When Sc₃Sn₂Zr₃ (space group Fmmm) is calculated with DFT (PBEsol), the calculated energy gap is 0.00 eV.

We ran hybrid DFT (HSE06) on a (001)-oriented BiPtSb surface (space group P2₁3) (6.6 Å thick layer) and found that its EA is 4.36 eV.